First-principles data

formula, symmetry, case, functional, remark, substitutional energy [eV]
YHfZn2, P4/mmm, "substitutional Li impurity at the Zn site, 1 in 16", r2SCAN+rVV10, -, 1.04
perovskite YGaO3, Pnma, "substitutional Al impurity at the Ga site, 1 in 8", HSE, -, -3.06
tetradymite-type Sb2SeTe2, R-3m, "substitutional Ag impurity at the Sb site, 1 in 14", PBEsol+D3, doubtful: it includes the strain energy of another functional's geometry, 1.05
Cs2PbCrCl6, I4/m, "substitutional Au impurity at the Pb site, 1 in 4", MACE-MPA-0 (machine-learned potential), -, 1.78
La8PtPd5, I-4, "substitutional Ni impurity at the Pd site (site 1 of 2), 1 in 10", HSE, -, 1.36
ScHfPd6, P4/mmm, "substitutional Co impurity at the Pd site (next to 8 Pd and 4 Sc), 1 in 24", GGA-PBEsol, doubtful, 1.65
Ti2SiSb3, P-4m2, "Cd substituting for Sb (9-fold site), 1 in 12", PET-OMat-S (machine-learned potential), -, 0.97
Ta2WMoCo8, P3m1, "Zr substituting for Ta (next to 12 Co, 3 Ta and 1 W), 1 in 6", r²SCAN, -, -0.05
CaYSc2Se4, P2/m, "substitutional Sr impurity at the Ca site, 1 in 4", HSE, -, 0.15
CrIr5, P4/mmm, "substitutional Ru impurity at the Ir site (site 2 of 3), 1 in 45", SevenNet-l3i5 (machine-learned potential), -, -0.06
Cu2CdSnS2Se2, C2, "As substituting for Se, 1 in 8", LDA, doubtful: it includes the strain energy of another functional's geometry, 1.00
BaCa3Pd, Pm-3m, "substitutional Ni impurity at the Pd site, 1 in 8", PET-OMat-S (machine-learned potential), -, 1.33
Ba2AuSb, P4/mmm, "substitutional Sr impurity at the Ba site, 1 in 16", PET-OMAD-S (machine-learned potential), -, -0.01
stannite Cu2ZnSiTe4, I-42m, "Sn substituting for Te, 1 in 16", optPBE-vdW, doubtful: it includes the strain energy of another functional's geometry, 1.37
Ta3Nb2Mo2P7, P3m1, "Zr substituting for Nb (site 2 of 2), 1 in 6", HSE, -, -0.22
MgY2Ag, Fm-3m, "substitutional Au impurity at the Ag site, 1 in 8", BEEF-vdW, doubtful: it includes the strain energy of another functional's geometry, -1.02